The (100) surface of TiVO₄ (Pmn2₁, no. 31) (7.3 Å thick layer) was studied in PBE, where its surface energy σ equals 1.2 J m-2.
Within LDA, the (100) surface of BSbO4 (I-4) (12.0 Å film) is found to have an E_vac − E_VBM of 6.6 eV.